r2SCAN run on Nb3Ir2Pt [No. 123] finished: mean Bader basin volume (Nb) = 12.9 Å³, mean Bader basin volume (Ir) = 18.8 Å³, mean Bader basin volume (Pt) = 19.5 Å³
r2SCAN run on AlSnO3 [No. 162] finished: mean Bader basin volume (Al) = 3.1 Å³, mean Bader basin volume (Sn) = 19.3 Å³, mean Bader basin volume (O) = 14.8 Å³
r2SCAN run on HfZnAl [No. 187] finished: mean Bader basin volume (Hf) = 16.1 Å³, mean Bader basin volume (Zn) = 20.5 Å³, mean Bader basin volume (Al) = 14.1 Å³
r2SCAN run on LaAg4 [No. 139] finished: mean Bader basin volume (La) = 22.5 Å³, mean Bader basin volume (Ag) = 21.7 Å³
r2SCAN run on Ti3Ta3Ir2 [No. 155] finished: mean Bader basin volume (Ti) = 10.2 Å³, mean Bader basin volume (Ta) = 16.4 Å³, mean Bader basin volume (Ir) = 24.9 Å³
r2SCAN run on Y2Ni5Zn12 [R-3m] finished: mean Bader basin volume (Y) = 15.8 Å³, mean Bader basin volume (Ni) = 13.2 Å³, mean Bader basin volume (Zn) = 14.6 Å³
r2SCAN run on CaLa2SnO6 [No. 148] finished: mean Bader basin volume (Ca) = 11.0 Å³, mean Bader basin volume (La) = 19.3 Å³, mean Bader basin volume (Sn) = 9.6 Å³, mean Bader basin volume (O) = 14.2 Å³
r2SCAN run on ScF3 [No. 221] finished: mean Bader basin volume (Sc) = 8.1 Å³, mean Bader basin volume (F) = 16.8 Å³
r2SCAN run on La2Cu2Al3 [C2/m] finished: mean Bader basin volume (La) = 24.7 Å³, mean Bader basin volume (Cu) = 22.6 Å³, mean Bader basin volume (Al) = 16.8 Å³
r2SCAN+rVV10 run on YIn2GaS6 [No. 15] finished: mean Bader basin volume (Y) = 15.1 Å³, mean Bader basin volume (In) = 17.3 Å³, mean Bader basin volume (Ga) = 13.0 Å³, mean Bader basin volume (S) = 30.2 Å³
r2SCAN+rVV10 run on C9H12O5 [No. 2] finished: mean Bader basin volume (C) = 7.1 Å³, mean Bader basin volume (H) = 5.8 Å³, mean Bader basin volume (O) = 15.4 Å³
r2SCAN run on Ta4NbMo [No. 12] finished: mean Bader basin volume (Ta) = 17.6 Å³, mean Bader basin volume (Nb) = 16.6 Å³, mean Bader basin volume (Mo) = 18.3 Å³